DFT results

Task: estimate the DFT-LDA result for a (001)-oriented Co1 P1 Te1 surface (#198) (11.5 Å film).
Answer: electron affinity 4.86 eV

Task: estimate the HSEsol result for a (010)-oriented Ag1 Hg2 In1 S4 surface (#8) (10.3 Å film).
Answer: electron affinity 4.57 eV

Q: What does DFT (PBEsol) give for a (110)-oriented B1 In1 N2 surface (#122) (9.5 Å film)?
A: The electron affinity is 4.19 eV.

Task: estimate the HISS result for a (100)-oriented As4 Be1 Mg1 Sn2 surface (#82) (5.8 Å film).
Answer: electron affinity 4.06 eV

Q: What does DFT (PBEsol) give for a (100)-oriented Ge1 Hg1 Te4 Tl2 surface (#121) (12.5 Å film)?
A: The electron affinity is 4.72 eV.

Q: What does hybrid DFT (HSE06) give for a sheet of Ge2PtS2Te2?
A: The electron affinity is 4.80 eV.

Task: estimate the SG4 result for the (110) surface of RuOsTe4 (P2/m) (9.6 Å film).
Answer: electron affinity 4.25 eV

Q: What does DFT (r2SCAN) give for a (100)-oriented ordered CdS₀.₂Se₀.₈ surface (#82) (9.5 Å film)?
A: The electron affinity is 4.61 eV.

Task: estimate the r²SCAN+D3(BJ) result for a two-dimensional (2D) nanosheet of Bi2 Br1 I1 O2 (#99) (1 layer) (remark: doubtful).
Answer: electron affinity 4.82 eV

Task: estimate the WC result for a (010)-oriented Au1 Cl1 Cs1 F2 surface (#12) (9.8 Å film).
Answer: electron affinity 5.30 eV

Q: What does HISS+SOC give for a (010)-oriented F8 Ga2 Ti1 surface (#12) (10.3 Å film)?
A: The electron affinity is 5.06 eV.

Task: estimate the hybrid DFT (HSE06) result for a (112̄0)-oriented ordered LaAs₀.₅Sb₀.₅ surface (#194) (11.0 Å film).
Answer: electron affinity 3.53 eV

Task: estimate the vdW-DF-cx result for a (010)-oriented Au2 O1 Rb4 surface (#12) (6.5 Å film).
Answer: electron affinity 1.29 eV

Task: estimate the HISS result for the (100) surface of CdZnSSe (Pmn21) (6.1 Å film).
Answer: electron affinity 3.43 eV

Task: estimate the DFT (r2SCAN) result for a (001)-oriented Cr1 O4 U1 surface (#14) (8.0 Å film) (remark: doubtful).
Answer: electron affinity 3.17 eV

Q: What does WC give for a neutral Mn-on-Cl antisite in a sheet of CaMnCl6 (32-atom cell) (remark: doubtful: a label or description may not fit the structure that was computed)?
A: The electron affinity is 6.20 eV.

Experimentally, Cr2 O3 (R-3c) has an electron affinity of 3.93 eV.
Task: estimate the hybrid DFT (HSE06) result for a (010)-oriented Cr2 O3 surface (#71) (5.8 Å film) (remark: not the ground state).
Answer: electron affinity 3.31 eV

Task: estimate the TASK result for a (110)-oriented chalcopyrite LiAlTe₂ surface (6.7 Å film).
Answer: electron affinity 3.04 eV

Q: What does DFT (r2SCAN) give for a (001)-oriented Cl3 Rb1 Sr1 surface (#62) (15.2 Å film)?
A: The electron affinity is 1.60 eV.

Task: estimate the DFT (PBEsol) result for a (010)-oriented Hg1 S3 Se2 Zn4 surface (#44) (7.9 Å film).
Answer: electron affinity 4.17 eV

Q: What does hybrid DFT (HSE06) give for the (100) surface of Ga5P4As (I-4m2) (7.8 Å film)?
A: The electron affinity is 3.86 eV.

Q: What does DFT (PBEsol) give for a (100)-oriented Al1 Hf1 Nb1 O6 surface (#102) (7.0 Å film)?
A: The electron affinity is 5.04 eV.

Task: estimate the HISS+SOC result for a two-dimensional (2D) nanosheet of Mo3 S6 Se4 W2 (#8) (1 layer).
Answer: electron affinity 4.08 eV

Q: What does DFT-LDA give for a (110)-oriented Au1 Ca1 Ge1 Y1 surface (#216) (5.0 Å film)?
A: The electron affinity is 2.57 eV.

Task: estimate the PBEsol+D3 result for a (112̄0)-oriented Al2 In3 P1 Sb4 surface (#160) (4.4 Å film).
Answer: electron affinity 3.53 eV

Task: estimate the vdW-DF-C09 result for a (010)-oriented Ba1 Co1 O5 Ta1 surface (#15) (9.5 Å film).
Answer: electron affinity 4.39 eV

Q: What does DFT (r2SCAN) give for a (001)-oriented ordered Sc₀.₆Ga₀.₄N surface (#71) (7.7 Å film)?
A: The electron affinity is 2.79 eV.

Q: What does sX-LDA give for a two-dimensional (2D) nanosheet of Pt1 S2 (#61) (2 layers)?
A: The electron affinity is 3.96 eV.

Q: What does DFT (PBEsol) give for a (010)-oriented As1 Nb3 P2 surface (#43) (7.1 Å film)?
A: The electron affinity is 4.21 eV.

Q: What does HISS give for the (100) surface of SrO2 (Immm) (14.7 Å film)?
A: The electron affinity is 0.73 eV.

Q: What does hybrid DFT (HSE06) give for a (112̄0)-oriented N2 S1 Th2 surface (#164) (15.9 Å film)?
A: The electron affinity is 1.79 eV.

Q: What does DFT (r2SCAN) give for a (112̄0)-oriented Be1 Se1 Te2 Zn2 surface (#156) (4.1 Å film)?
A: The electron affinity is 2.70 eV.